1. monoclinic Cu3AsS3Se (Cm, no. 8): DFT (PBEsol) volume 19 Å³/atom
2. orthorhombic V6TaMn (Cmmm, no. 65): PET-OMat-S (machine-learned potential) volume 14 Å³/atom
3. cubic Ti2Ir (Fd-3m, no. 227), +1.2% isotropic strain within the (111) plane: DFT (r2SCAN) volume 17 Å³/atom
4. monoclinic TaVPd10 (C2/m, no. 12): DFT (r2SCAN) volume 15 Å³/atom